{"compound": "Si: silicon with 4 C added, structure afc6fc", "method": "PBEsol", "energy relative to the initial configuration [eV]": 2.89}